Computed values

Q: What does PET-MAD-S 1.6 (machine-learned potential) give for BaSr3Pd2Ag6Ga8 (Fmm2)?
A: The elastic Debye temperature is 210.4 K.

Task: estimate the MACE-MPA-0 (machine-learned potential) result for hexagonal BaSr₃S₄ (No. 194).
Answer: elastic Debye temperature 278.7 K